Computed values

DFT (PBEsol) run on S₃SnSr (Pnma, no. 62), Bi_Sn, sublattice concentration 1/8 (remark: doubtful) finished: M_tot per cell = 0.316 μ_B, max. atomic spin moment ms = 0.031 μ_B
LAK run on AgNaSe (P4/nmm, no. 129), V_Ag×, relative to the pure elements, supercell of 24 atoms (remark: doubtful: it includes the strain energy of another functional's geometry) finished: ΔEf = 0.94 eV
DFT (PBEsol) run on BiHg₂K₂Sb (P6̄m2, no. 187), In_Hg (next to 3 Sb), sublattice concentration 1/8 finished: energy of substitution = 0.57 eV
DFT (PBEsol) run on Cd₄MnS₅ (Cm, no. 8), V_Cd× (site 1 of 4), relative to the pure elements, supercell of 30 atoms finished: ΔEf = 2.73 eV
BLYP run on GeSb₂Te₄, V_Te× (next to 6 Sb) in a sheet, 28-atom supercell finished: calculated HOMO-LUMO energy gap ΔEHL = 0.000 eV
DFT-LDA run on B2 CoFe(110) slab, 12.1 Å thin film (remark: doubtful: it includes the strain energy of another functional's geometry) finished: γ_surf = 2.79 J/m²
AM05 run on Al₄Ti, (100) slab, film thickness ~11 Å, {210}-oriented with respect to the parent cubic axes, Ga in place of the outermost Al finished: DOS within ~0.2 eV of EF = 0.567 states/eV per atom
DFT (PBE) run on COWZr (R3m, no. 160), Nb_Zr, sublattice concentration 1/7 finished: DOS within ~0.4 eV of EF = 0.321 states/eV per atom
DFT (PBEsol) run on PrSbTe(100) slab (P4/nmm, no. 129), 4.3 Å thin film finished: nearest-neighbor distance averaged over all atoms = 2.998 angstrom, distance between the top and bottom atomic planes of the slab = 3.723 angstrom, smallest interatomic separation = 2.915 angstrom
r2SCAN meta-GGA run on ordered PbS₀.₇₅Se₀.₂₅ (R3̄m, no. 166), Se_S× (site 1 of 2), relative to the pure elements, supercell of 32 atoms (remark: doubtful: it includes the strain energy of another functional's geometry) finished: ΔEf = 0.10 eV
MEAM (force field) run on C₃Si₅ (P4̄3m, no. 215) finished: transverse elastic wave velocity in the polycrystal = 5.468 km s⁻¹, Debye characteristic temperature from elastic data = 773.3 K
rSCAN run on MoNbSi₆W (Fmm2, no. 42), V_Si× (next to 1 Mo, 1 Nb, 5 Si and 3 W), relative to the pure elements, supercell of 27 atoms (remark: doubtful: it includes the strain energy of another functional's geometry) finished: ΔEf = 2.88 eV
SevenNet-0 (machine-learned potential) run on CoFeNi(110) slab (I4mm, no. 107), 8.7 Å thin film finished: γ_surf = 1.85 J/m²
DFT (PBEsol) run on NiRu (R3̄m, no. 166), Ni_Ru×, 32-atom supercell finished: DOS within ~0.4 eV of EF = 1.446 states/eV per atom
DFT (PBE) run on BaSi(001) slab (Cmcm, no. 63), 6.2 Å thin film finished: DOS within ~0.2 eV of EF = 1.131 states/eV per atom
DFT (PBE) run on Ga₂NiS₄, isolated sheet finished: E_vac − E_VBM = 4.48 eV
LDA+U run on BrFN₂Ti₂ (Pmm2, no. 25) finished: V/N = 14.3 A^3/atom
r2SCAN+D3(BJ) run on ordered BiSb₂Te₂.₅Se₀.₅ (P3m1, no. 156) (remark: doubtful: it includes the strain energy of another functional's geometry) finished: formation energy referenced to the P3m1 phases of Bi₆Te₅Se and Sb₆Te₅Se = 9.443 meV atom⁻¹
DFT (PBEsol) run on AsNRu (Pmn2₁, no. 31) (remark: doubtful) finished: DOS within ~0.2 eV of EF = 0.108 states/eV per atom
DFT (PBEsol) run on GaN(101̄0) slab, 5.5 Å thin film finished: E_vac − E_VBM = 5.78 eV; vs expt.: GaN (P63mc): ionisation energy 7.5 eV (p-type; sum of electron affinity and band gap)
DFT (PBEsol) run on C54-Si₂Ti(001) slab, 4.3 Å thin film finished: electron work function = 4.06 eV; vs expt.: Si2Ti (Fddd): work function 3.95 eV
r2SCAN+D3(BJ) run on ordered MoS₀.₅SeTe₀.₅ (P3m1, no. 156), As_Te (site 2 of 2), sublattice concentration 1/6 finished: energy of substitution = 0.31 eV
DFT (PBEsol) run on Ni2In3 (P-3m1), (0001) surface, 21.1 Å film finished: DOS within ~0.2 eV of EF = 0.330 states/eV per atom
r2SCAN meta-GGA run on Tl2InGaSe4 (I-42m) finished: calculated energy band gap = 1.04 eV